Simulation summary

WC gives the (10-10) surface plane of Ga6LaCa2 [P6/mmm] (6.4 Å thick film) a density of states within about 0.2 eV of the Fermi energy of 0.893 states/eV per atom.